First-principles data

Compound  Symmetry  Case  measured  Method  Néel temperature by the fit to orders [K]
SrLaCoO4  C2/m  transition: Néel  -  r²SCAN+U fit to orders, Monte Carlo  71
AsLiMn  P4/nmm  transition: Néel  Néel temperature 374 K  r²SCAN+rVV10 fit to orders, Monte Carlo  508
F₄MnPd  P-42₁m  -  -  r²SCAN+U fit to orders, Monte Carlo  163
zinc-blende CoO  F-43m  transition: Néel  CoO (phase not stated): Néel temperature 293 K (single crystal, simultaneous cubic to pseudo-tetragonal structural transition)  r²SCAN fit to orders, Monte Carlo  91
OV  Cmcm  transition: Néel  -  r²SCAN fit to orders, Monte Carlo  1161
Cl₃KMn  I4/mcm  -  Cl3KMn (phase not stated): Néel temperature 100 K (magnetic resonance)  r²SCAN+U+rVV10 fit to orders, Monte Carlo  96
FeInO₅Sr₂  Ima2  transition: Néel  -  r²SCAN fit to orders, Monte Carlo  48
CsFeO₂  I-42d  transition: Néel  -  r²SCAN+U fit to orders, Monte Carlo  844
FeLiS₃Sc  P6₃22  transition: Néel  -  r²SCAN+rVV10 fit to orders, Monte Carlo  205
orthorhombic BiCrO₃  -  transition: Néel  BiCrO3 (monoclinic, C2/c): Néel temperature 110 K  r²SCAN+U fit to orders, Monte Carlo  86
4H-SrMnO3  P63/mmc  transition: Néel  Néel temperature 270 K (4H, three-dimensional order; dimer spins align below 350 K)  r²SCAN+U fit to orders, Monte Carlo  150
CaMn₂O₄  Cmcm  transition: Néel  CaMn2O4 (orthorhombic, Pbcm): Néel temperature 225 K  r²SCAN+U+rVV10 fit to orders, Monte Carlo  173